Within DFT (r2SCAN), the (0001) Fe3Co2 surface [R-3m] (8.2 Å thick layer) is found to have a density of states N(E) averaged over approximately E_F ± 0.2 eV of 0.631 states/eV per atom, a near-E_F spin polarization of -54.65 % and a highest spin moment of any atom of 2.893 μB.
Within PBE0, Sn incorporated on the Cr sublattice (site 1 of 2) in ordered Ge0.5Si0.5CrTe3 [R3] (substitution level 1/6) is found to have a total spin moment per cell of 14 μB and a highest spin moment of any atom of 3.360 μB.